We ran r²SCAN shifted to the HSE06 gap on ordered ZnSiSb$_{0.5}$As$_{1.5}$ [C2] and found that its calculated optical absorption onset relative to E$_g$ is 0.17 eV, its absorption threshold for vertical transitions at α = 10 μm⁻¹ is 2.43 eV, its direct optical absorption coefficient α at λ = 589 nm is 2.5 per μm and its ideal solar cell efficiency for a 0.5 μm thick absorber with direct absorption only is 25.8 %.

We ran DFT-r2SCAN on VZnEu$_2$O$_2$Se$_2$ [P3m1] and found that its calculated energy gap is 0.0 eV.

We ran DFT-r2SCAN on Mg2CoGa [P63/mmc] and found that its K$_0$ is 70 GPa.

We ran DFT-r2SCAN on Ca2MgPd2 [C2/c] and found that its 46 component of the elastic stiffness tensor in Voigt notation is 2.1 GPa.

When Ga$_2$Ir$_4$La$_3$ [C2/m] is calculated with DFT-r2SCAN, the formation enthalpy is -0.8 eV/atom.

We ran DFT-r2SCAN on IrRhFe$_4$ [C2/m] and found that its site-resolved magnetic moment (Rh) is 1.06 μ_B and its site-resolved magnetic moment (Ir) is 0.88 μ_B.

We ran r²SCAN+rVV10 on Tl2ScPaTe4 [P2/m] and found that its plasma energy is 0.92 eV, its RMS Fermi velocity is 1.84 ×10⁵ m/s, its λ × ρ$_0$ is 112 ×10⁻¹⁶ Ω m², its lowest plasma frequency ω$_p$ is 0.36 eV, its largest principal plasma frequency is 1.27 eV and its resistivity–mean free path product along the best axis is 63.0 ×10⁻¹⁶ Ω m².

We ran DFT-r2SCAN on Zn$_3$Nb$_2$Ti$_3$ [Immm] and found that its shear elastic modulus is 43.6 GPa, its modulus of elasticity in tension is 117 GPa, its Poisson's ratio is 0.35, its mass density is 6.75 g/cm^3, its bulk modulus is 126 GPa and its elastic anisotropy index Aᵁ is 6.9.